Simulation summary

| Formula | Case | Functional | Remark | Result |
|---|---|---|---|---|
| a shorted capacitor of polar (Pca21) Hf0.5Zr0.5O2 (001) on Ti-ended TiN(111) and under RuAl(110) | 8 cation planes thick, ordered alloy, rock-salt TiN and CsCl-type RuAl strained to fit the film, abrupt single-domain model, polarization counted from cubic fluorite, polarized away from the top interface, at the interface that the polarization points away from | r2SCAN+rVV10 | not checked against measurements; the film became distorted at an interface | area-normalised count of contacts from film zirconium to electrode ruthenium 6.3 per nm²; minimum d(Zr–Ru) across the interface (film Zr, electrode Ru) 2.67 Å; average Zr(film)–Ru(electrode) contact distance 3.21 Å; area-normalised count of contacts from film hafnium to electrode ruthenium 6.3 per nm²; minimum d(Hf–Ru) across the interface (film Hf, electrode Ru) 2.72 Å; average Hf(film)–Ru(electrode) contact distance 3.28 Å |
| (111)-oriented polar orthorhombic ZrO2 (space group Pca2_1) between short-circuited (0001)-oriented ruthenium electrodes | 6 cation planes thick, hcp Ru strained to fit the film, abrupt single-domain model, polarization counted from cubic fluorite, with 1/2 H added for each outermost cation at its top interface, polarized toward the top interface, at the interface that the polarization points toward | r2SCAN+rVV10 | not checked against measurements | area-normalised count of contacts from film zirconium to electrode ruthenium 28.4 per nm²; minimum d(Zr–Ru) across the interface (film Zr, electrode Ru) 3.00 Å; average Zr(film)–Ru(electrode) contact distance 3.41 Å |
| (001)-oriented polar orthorhombic Hf0.5Zr0.5O2 film (space group Pca2_1) between two short-circuited RuAl(110) electrodes | 8 cation planes thick, ordered alloy, CsCl-type RuAl strained to fit the film, abrupt single-domain model, polarization counted from cubic fluorite, with 1/2 F added for each outermost cation at its top interface, polarized toward the top interface, at the interface that the polarization points away from | r2SCAN+rVV10 | not checked against measurements | area-normalised count of contacts from film zirconium to electrode ruthenium 6.3 per nm²; minimum d(Zr–Ru) across the interface (film Zr, electrode Ru) 2.73 Å; average Zr(film)–Ru(electrode) contact distance 3.28 Å; area-normalised count of contacts from film hafnium to electrode ruthenium 6.3 per nm²; minimum d(Hf–Ru) across the interface (film Hf, electrode Ru) 2.78 Å; average Hf(film)–Ru(electrode) contact distance 3.34 Å |